Calculated properties

* hexagonal GaN, Fe_Ga–V_N pair, charge 0, spin 2, about Cs symmetry, nucleus: Ga with 4 N at 1.91 to 1.96 Å, 3.21 Å from the atom with the most spin, mean of 2 alike: PBEsol on HSE06 geometries (remark: the isotropic part lacks core polarization) gallium-69 contact hyperfine constant 6.83 MHz, anisotropic part (A∥ − a_iso)/2 of the ⁶⁹Ga hyperfine interaction 0.88 MHz
* beta-Ga₂O₃, Si_Ga–Oᵢ pair, charge 0, spin 1/2, on the Ga site with 4 O at a mean 1.84 Å, about C1 symmetry, nucleus: Ga with 6 O at 1.93 to 2.12 Å, 2.6 Å from the atom with the most spin: DFT-HSE06 (remark: this charge is never the stable one; the isotropic part lacks core polarization) gallium-69 contact hyperfine constant -21.3 MHz, anisotropic part (A∥ − a_iso)/2 of the ⁶⁹Ga hyperfine interaction -0.50 MHz
* InGaZnO4 in P2/m, Sb on Ga's site, Ga and Zn ordered in rows, charge +1, spin 1/2, about Cs symmetry, nucleus: Ga with 5 O at 1.85 to 2.24 Å, 3.43 Å from the atom with the most spin, mean of 2 alike: DFT-HSE06 (remark: this charge is never the stable one; the isotropic part lacks core polarization) gallium-69 contact hyperfine constant 137 MHz, anisotropic part (A∥ − a_iso)/2 of the ⁶⁹Ga hyperfine interaction 5.72 MHz
* zinc-blende GaP in F-43m, vacancy of Ga, charge -1, spin 1, about C3v symmetry, nucleus: Ga with 4 P at 2.36 to 2.37 Å, 4.58 Å from the atom with the most spin, mean of 6 alike: PBEsol on HSE06 geometries (remark: the isotropic part lacks core polarization) gallium-69 contact hyperfine constant -4.00 MHz, anisotropic part (A∥ − a_iso)/2 of the ⁶⁹Ga hyperfine interaction -0.13 MHz